Calculated properties

Hf1 O12 Sr4 Zr3 in P-1, No. 2 / DFT (r2SCAN) / mean electron effective mass: 0.83 electron masses
Hf1 Ir2 Ni1 in P4/mmm, No. 123 / DFT (r2SCAN) / electrons per atom (filled shells, Hf 5d): 3.1 / band centre from the Fermi level (filled shells, Hf 5d): -3.44 eV / electrons per atom (filled shells, Ni 3d): 8.7 / band centre from the Fermi level (filled shells, Ni 3d): -1.99 eV / electrons per atom (filled shells, Ir 5d): 8.0 / band centre from the Fermi level (filled shells, Ir 5d): -3.16 eV
Li3Pt2P in I41/amd / DFT (r2SCAN) / reflectance (450 nm): 55 % / reflectance (550 nm): 52 % / reflectance (633 nm): 49 % / reflectance (650 nm): 48 %
As1 S1 Zr1 in Immm, No. 71 / DFT (r2SCAN) (remark: metallic, and in good metals electrons carry most of the heat) / bulk over shear modulus: 1.53 / longitudinal sound speed: 5.95 km/s / transverse sound speed: 3.52 km/s / mean sound speed: 3.90 km/s / Debye temperature: 432 K / minimum lattice thermal conductivity: 1.0 W/(m K)
K1 Mn1 O6 Os1 in P312, No. 149 / DFT (r2SCAN) / mean electron effective mass: 8.20 electron masses
Cr8 Cu3 Ni1 S16 in R3m, No. 160 / DFT (r2SCAN) (remark: metallic, and in good metals electrons carry most of the heat) / bulk over shear modulus: 2.56 / longitudinal sound speed: 5.89 km/s / transverse sound speed: 2.99 km/s / mean sound speed: 3.35 km/s / Debye temperature: 388 K / minimum lattice thermal conductivity: 1.0 W/(m K)
Ti2IrPd2PtAl2 in P-4m2 / DFT (r2SCAN) / reflectance (450 nm): 40 % / reflectance (550 nm): 41 % / reflectance (633 nm): 40 % / reflectance (650 nm): 42 %
Cs1 F6 Hf1 In1 in P312, No. 149 / hybrid DFT (HSE06) / calculated band gap: 4.9 eV
H7 Sr3 Tc1 in P63/mmc, No. 194 / DFT (r2SCAN) / volume: 15 Å³ per atom
In4 Ti5 in I4/mmm, No. 139 / DFT (r2SCAN) / volume: 19 Å³ per atom
Li4MnO4 in P-1 / r2SCAN+U / calculated band gap: 1.2 eV
cesium europium bromide (CsEuBr3) in Pnma, No. 62 / r2SCAN+rVV10 / elastic constant (C11): 30.4 GPa / elastic constant (C12): 13.5 GPa / elastic constant (C13): 17.9 GPa / elastic constant (C22): 38.4 GPa / elastic constant (C23): 15.5 GPa / elastic constant (C33): 21.0 GPa
Li4SeS in I41/amd / DFT (r2SCAN) / formation energy: -1.5 eV per atom
Fe6 Ir1 Pt5 in Immm, No. 71 / DFT (r2SCAN) / states at the Fermi level per eV per atom of its element (Fe 3d): 0.41 / states at the Fermi level per eV per atom of its element (Ir 5d): 0.30 / states at the Fermi level per eV per atom of its element (Pt 5d): 0.18
Hf4AlC2O in P-6m2 / DFT (r2SCAN) / field gradient Vzz (O): -0.41 ×10²¹ V/m² / field gradient's asymmetry (O): 0.00 / quadrupole coupling size (O): 0.256 MHz / highest NQR line (O): 0.077 MHz
In1 Ti2 Zn2 in Cmmm, No. 65 / DFT (r2SCAN) / interband ε2 (3 eV): 10 / interband ε2 (5 eV): 19